Simulation summary

When tetragonal Mg₂GaVP₄ (I-4) (+2% (100) biaxial strain) is calculated with PET-OMAD-S (machine-learned potential) (remark: without LO-TO splitting), the highest Γ-point phonon frequency is 413 cm-1.